DFT results

Sn4Ni3Pt2 (#156), (11-20) surface plane, 8.3 Å film by r2SCAN => ⟨dNN⟩ 2.552 Å, z_max − z_min of the slab's atomic positions 6.951 Å, minimum distance between any two atoms 2.457 Å
Pt3Ir (#221), (311) surface plane, 11.7 Å film by r2SCAN => ⟨dNN⟩ 2.661 Å, z_max − z_min of the slab's atomic positions 10.34 Å, minimum distance between any two atoms 2.552 Å
RhCs4O4 (#12), (010) surface plane, 6.6 Å film by r2SCAN => ⟨dNN⟩ 2.298 Å, z_max − z_min of the slab's atomic positions 5.415 Å, minimum distance between any two atoms 1.916 Å
TaPt2S2Se4 (Cm), sheet, 1 layer by r²SCAN+D3(BJ) => ⟨dNN⟩ 2.451 Å, z_max − z_min of the atomic positions 3.309 Å, lattice parameter along the a axis 3.565 Å, lattice constant b 18.16 Å